DFT results

dissociative electron attachment to gas-phase IrO$_{4}$ yielding IrO$_{3}$⁻ + O was studied in ωB97M-V//ωB97X-D3(BJ) (remark: not checked against measurements; unsure, as CCSD(T) disagrees), where its reaction threshold energy from thermochemistry at 0 K equals -1.36 eV.

the gas-phase dissociative electron attachment e⁻ + GaMe2(O2CH) → GaMe(O2CH)⁻ + CH3 was studied in PBE0-D3(BJ)//ωB97X-D3(BJ) (remark: not checked against measurements), where its reaction threshold energy from thermochemistry at 0 K equals 1.68 eV.

Within r2SCAN-D4//ωB97X-D3(BJ), the gas-phase dissociative ionization e⁻ + AlCpH → AlH + Cp⁺ + 2 e⁻ (remark: not checked against measurements) is found to have a reaction threshold energy from thermochemistry at 0 K of 10.58 eV.

Within B2GP-PLYP-D3(BJ)//ωB97X-D3(BJ), the gas-phase dissociative electron attachment e⁻ + RhCp(OH2) → RhCp⁻ + H2O (remark: not checked against measurements) is found to have a reaction threshold energy from thermochemistry at 0 K of -0.05 eV.

the gas-phase dissociative ionization e⁻ + ReS2 → ReS⁺ + S + 2 e⁻ was studied in PBE0-D3(BJ)//ωB97X-D3(BJ) (remark: not checked against measurements), where its reaction threshold energy from thermochemistry at 0 K equals 13.05 eV.

dissociative electron attachment to gas-phase MoHCl$_{4}$ yielding MoHCl$_{3}$⁻ + Cl was studied in B2GP-PLYP-D3(BJ)//ωB97X-D3(BJ) (remark: not checked against measurements), where its reaction threshold energy from thermochemistry at 0 K equals 0.02 eV.

Within PBE0-D3(BJ)//ωB97X-D3(BJ), the gas-phase dissociative electron attachment e⁻ + MoF5(OH) → MoF4(OH)⁻ + F (remark: not checked against measurements) is found to have a reaction threshold energy from thermochemistry at 0 K of 0.56 eV.

the gas-phase ion-pair formation e⁻ + MoO2MeCl → MoO2Cl⁻ + CH3⁺ + e⁻ was studied in B2GP-PLYP-D3(BJ)//ωB97X-D3(BJ) (remark: not checked against measurements; a ground state's spin is unsure), where its reaction threshold energy from thermochemistry at 0 K equals 10.54 eV.